| formula | space group | case | method | remark | result |
|---|---|---|---|---|---|
| monoclinic hafnium(IV) oxide | - | substitutional In on the Hf site, charge 0, spin 1/2, about C1 symmetry, nucleus: Hf with 7 O at 2.03 to 2.27 Å, 4.68 Å from the atom with the most spin | PBEsol on HSE06 geometries | a lower, rearranged state exists; the isotropic part lacks core polarization | isotropic ¹⁷⁷Hf hyperfine coupling a 9.20 MHz; axial ¹⁷⁷Hf hyperfine coupling b (A∥ = a + 2b) 1.06 MHz |
| the aqueous equilibrium [Cu(C2H3O2)(H2O)5]⁺ + C2H3O2⁻ ⇌ [Cu(C2H3O2)2(H2O)3] + 2 H2O | - | ligand, in any protonation state: acetate | ωB97M-V/C-PCM//B3LYP-D4 with no outer waters | the same calculation in ωB97M-V/SMD missed its lab check | log10 of the binding constant at 25 °C 11.4 |
| gas-phase reaction AgI → Ag + I | - | - | ωB97M(2)//PBE0-D3(BJ) | - | bond dissociation enthalpy at 298 K 237.4 kJ/mol |
| In-doped wurtzite GaN with In on 33.3% of cation sites | - | (0001) film at -3% biaxial strain, one quasi-random Ga32In16N48 cell, lowest unconstrained path found for polarization reversal in 48 formula units | HSE06 on r2SCAN+rVV10 geometries | - | calculated band gap (at the transition state) 2.16 eV |
| gaseous Si(nPr)Cl | - | name: chloro(propyl)silicon | r2SCAN-D4//ωB97X-D3(BJ) | this method's mean absolute error is over its lab check's limit | adiabatic electron affinity 1.13 eV |
| surface dissociation step CH₂C* + * → CHC* + H* on Al/Rh-terminated RhAl(110) | - | - | r2SCAN+rVV10//rev-vdW-DF2 | not checked against measurements | reaction energy (each species adsorbed separately) -0.22 eV |
| gas-phase ion-pair dissociation e⁻ + ReH₂ → ReH⁺ + H⁻ + e⁻ | - | - | CCSD(T)//ωB97X-D3(BJ) | not checked against measurements; a ground state's spin is unsure | thermochemical threshold energy at 0 K 9.26 eV |
| amorphous SiO₂ with 4.1×10¹⁴ OH/cm² | - | reaction APTES → SiC9H23NO3(H)* (in which the surface's O-H bond parts, with what it took from the surface in brackets; APTES = (3-aminopropyl)triethoxysilane), 1.45 nm² cell, gas at 10 Pa | transition-state theory on rev-vdW-DF2//r2SCAN+rVV10 | this method missed its lab check on sticking probabilities; no saddle was found; one patch of a glass that a learned potential made; the slab has a lower form | log10 of the forward rate per site in s⁻¹, ignoring the reverse reaction (250 °C) 4.2 |
| HfZrO4 | Pc | vacancy of Zr next to interstitial H, polar orthorhombic phase, Hf and Zr in alternate (001) planes, charge -3, atom: Hf with 7 O at 1.99 to 2.29 Å, 3.4 Å from the defect | r2SCAN ΔSCF | such values missed their lab check, which had only other elements; the frozen core may make Hf's shifts 10 to 20% too large | core-level Hf 4f binding-energy shift (relative to the perfect crystal) -0.74 eV; initial-state part of the Hf 4f shift (relative to the perfect crystal) -0.72 eV; final-state (screening) part of the Hf 4f shift (relative to the perfect crystal) -0.02 eV |
| gaseous IrH(CH2CHCH2)Cl(CO)2 | - | - | ωB97X-D3(BJ) | - | dipole moment 4.81 D |
| amorphous Ta₂O₅ with 4.7×10¹⁴ OH/cm² | - | reaction BuPO3H2 → PC4H10O3* + H* (BuPO3H2 = butylphosphonic acid), 1.27 nm² cell, gas at 10 Pa | transition-state theory on HSE06-D3(BJ)//r2SCAN+rVV10 | r2SCAN+rVV10 missed its lab check on sticking probabilities; a higher saddle may lie on the way; no saddle was found; one patch of a glass that a learned potential made; the slab has a lower form | log10 of the forward rate per site in s⁻¹, ignoring the reverse reaction (250 °C) 4.3 |
| W(110) with adsorbed SiH | - | - | rev-vdW-DF2 | this method missed its lab check | formation energy (against SiH4(g) and H2(g)) -1.68 eV |